First-principles data

Pt5Cr (P4/mmm), (110) slab, 3.8 Å thick | PBEsol+DMFT | largest long-lived d-shell local moment in the paramagnetic state: 2.093 μ_B | instantaneous d-shell moment (maximum over sites): 2.828 μ_B | effective mass enhancement: 1.749
CrTlF6 (R-3), neutral antisite chromium on the thallium sublattice, 32-site supercell | PBEsol+DMFT | largest long-lived d-shell local moment in the paramagnetic state: 2.952 μ_B | instantaneous d-shell moment (maximum over sites): 3.028 μ_B
Sn3Pt2 (P6_3/mmc), nickel-on-tin substitution (10-fold site), 5.56% Ni doping | PBEsol+DMFT | largest long-lived d-shell local moment in the paramagnetic state: 0.496 μ_B | instantaneous d-shell moment (maximum over sites): 1.010 μ_B
W3Ti2C2N3 (P3m1), oxygen-on-carbon substitution (next to 6 W), 1 out of 8 | PBEsol+DMFT | largest long-lived d-shell local moment in the paramagnetic state: 0.156 μ_B | instantaneous d-shell moment (maximum over sites): 1.495 μ_B